Computed values

According to r²SCAN on r²SCAN+rVV10 geometries, a surface Zn atom (bonded to 3 O, and to F of the adsorbate; level with the adsorbate-free surface's top heavy atom) beside the adsorbed product of the step WF6 → WF5* + F* on adsorbate-free wurtzite-type ZnO(10-10) (coverage = 0.75/nm2) (remark: the product may have lower forms) has a ground-state QTAIM charge of Zn of 1.32 e and a Bader charge on Zn in the core-hole state, including the charge of the hole of 1.90 e.